crystal	space group	system	method	remark	ΔE_sub [eV]
YSc5InN7	Cm	C dopant on a N site (site 3 of 7), sublattice concentration 1/28	r²SCAN	-	3.93
Co2Al5	P63/mmc	Cd dopant on an Al site (next to 10 Al and 3 Co), sublattice concentration 1/20	SOGGA	-	1.05
Zr2TiNbN4	P4mm	C substituting for N (next to 4 Nb, 1 Ti and 1 Zr), 1 in 16	GGA-PBEsol	doubtful	1.14
Cu3AsS4	P-43m	Ge substituting for S, 1 in 16	SevenNet-l3i5 (machine-learned potential)	-	0.71
Ta2VRh	P42/mmc	Sc dopant on a Ta site, sublattice concentration 1/16	PET-OMat-S (machine-learned potential)	-	0.50
beryllium diphosphide	C2/c	Al dopant on a P site (site 1 of 5), sublattice concentration 1/16	GGA-PBEsol	-	2.22
La2Sn2O7	Fd-3m	C substituting for O (next to 2 Sn), 1 in 28	HSE	-	8.10
Ta2NbW3	C2/m	Mo substituting for Ta (site 2 of 3), 1 in 12	r²SCAN	-	-0.08
Co2HfSi2	I4/mmm	Zr substituting for Hf, 1 in 5	HSE	-	-0.30
GaAlAs2	P3m1	Pb dopant on a Ga site (site 1 of 3), sublattice concentration 1/12	GGA-PBEsol	-	1.72
Y5InGa2	Fmmm	Tl dopant on an In site, sublattice concentration 1/4	HSE	-	0.14
Sc2Pt2Ga	Immm	Si dopant on a Ga site, sublattice concentration 1/6	HSE	-	0.11